First-principles data

| crystal | symmetry | system | theory | remark | result |
|---|---|---|---|---|---|
| RhGaSb | F-43m | - | PBEsol | - | electronic density of states near the Fermi level (within about 0.4 eV) 0.397 states/eV per atom |
| In₅PdY₃ | P31m | neutral Y-on-In antisite (Y_In) (9-fold site), 27 atoms per supercell, pure elements as reference | HSE06 | doubtful: it includes the strain energy of another functional's geometry | formation energy E_f 2.86 eV |